## MgSc2Pd4Sn (space group R-3m)
r2SCAN meta-GGA results
volume: 17.1 Å^3/atom

## monoclinic Sn3Si5CGe7 (space group Cm), neutral missing Si atom (site 3 of 5), 48 atoms per supercell, pure elements as reference
GGA-PBEsol results
formation energy E_f: 2.31 eV

## Rb2MoO2S2 (space group C2/c), (001) surface, 8.4 Å film
r2SCAN meta-GGA results
CBM depth below vacuum: 3.18 eV

## GaAlP2 (space group C2/m), (100) surface, 19.3 Å film
HSE12s results
CBM depth below vacuum: 3.79 eV

## monoclinic V2IrCoSi2 (space group Pm), neutral missing vanadium atom (site 4 of 8), 48-site supercell
r²SCAN+rVV10 results
calculated widest DOS gap near the Fermi level EF: 0.315 eV
calculated highest occupied to lowest unoccupied eigenvalue gap: 0.068 eV

## triclinic MgMn2P2O8F2 (space group P1)
DFT-LDA results
calculated widest DOS gap near the Fermi level EF: 0.527 eV
calculated highest occupied to lowest unoccupied eigenvalue gap: 0.527 eV

## Ir7Rh3 (space group C2/m), (010) surface, 3.8 Å film
HSE03 results
remark: doubtful: it includes the strain energy of another functional's geometry
E_surf: 3.08 J m-2

## monoclinic Pd8AuSn2 (110) surface (space group C2/m), 7.8 Å slab
HSEsol results
density of states within about 0.2 eV of the Fermi energy: 0.318 states/eV per atom

## tetragonal dizirconium silicide (space group I4/mcm), Li at the Si position, 1 of 8 replaced
PET-OMat-S (machine-learned potential) results
substitution energy E_sub: 3.29 eV

## Au4AgCu2Sn5 (space group P3m1), Ga substituting for Au (site 2 of 4), 1 in 12
r²SCAN+SOC results
density of states within about 0.4 eV of the Fermi energy: 0.366 states/eV per atom

## orthorhombic IrPdCoNiSi2 (space group Pmm2)
GGA-PBEsol results
volume: 12.2 Å^3/atom

## trigonal RuCoCu2Al6 (space group P3m1), neutral antisite Al on the Ru sublattice, 40 atoms per supercell, pure elements as reference
r2SCAN meta-GGA results
formation energy E_f: 1.60 eV

## orthorhombic Y7Pd2S2 (010) surface (space group Imm2), 7.4 Å slab
r2SCAN meta-GGA results
E_surf: 1.44 J m-2

## triclinic ordered AlAs0.625Sb0.375 (space group P1)
r2SCAN meta-GGA results
calculated widest DOS gap near the Fermi level EF: 1.264 eV
calculated highest occupied to lowest unoccupied eigenvalue gap: 1.264 eV

## Cu3InTiSe4 (space group P-43m)
GGA-PBEsol results
remark: doubtful: the cell is unstable against strain in DFT
C11: 70.01 GPa
C12: 37.77 GPa
C44: -7.75 GPa

## rhombohedral Ta5WTiC7 (space group R3m)
HSE06 hybrid DFT results
formation energy per atom: -0.65 eV per atom

## K2PtCl6-type K2RuBr6, Se at the Br position, 1 of 24 replaced
GGA-PBEsol results
density of states within about 0.4 eV of the Fermi energy: 0.468 states/eV per atom
spin polarization P close to the Fermi level: -49.19 %
net magnetic moment of the simulation cell (spin only): 5 μB
maximum site-projected spin moment: 1.252 μB

## monoclinic iron orthotantalate (space group C2/m)
HSE06 hybrid DFT results
calculated band-gap energy: 3.05 eV

## rhombohedral HfTaVC2 (space group R3m), neutral antisite Ta on the Hf sublattice, 35-site supercell
DFT-LDA results
density of states within about 0.4 eV of the Fermi energy: 0.398 states/eV per atom

## orthorhombic Sr4Fe4O11 (space group Cmmm), Se at the O position (site 2 of 3), 1 of 22 replaced
GGA-PBEsol results
remark: not the ground state
density of states within about 0.4 eV of the Fermi energy: 0.424 states/eV per atom
spin polarization P close to the Fermi level: -30.09 %
net magnetic moment of the simulation cell (spin only): 27.46 μB
maximum site-projected spin moment: 2.868 μB

## LiCaAs, (001) film, about 8 Å thick, with Cd for the outermost Ca
HSE06 hybrid DFT results
calculated min. direct gap: 1.542 eV

## tetragonal HfCo4Ge6 (001) surface (space group I-42m), 4.3 Å slab
r2SCAN meta-GGA results
mean nearest-neighbour distance: 2.385 Å
slab thickness d between the centres of the outermost atoms: 3.651 Å
shortest interatomic contact: 2.315 Å

## Nb6PtAg (space group Pm-3), Ni substituting for Pt, 1 in 4
WC results
remark: doubtful: it includes the strain energy of another functional's geometry
substitution energy E_sub: 1.58 eV

## lithium chloride, (110) slab, thickness ≈ 12 Å
GGA-PBEsol results
cell length a: 3.927 Å
unit-cell parameter b: 9.252 Å
mean nearest-neighbour distance: 2.270 Å
z_max − z_min of the atomic positions: 10.37 Å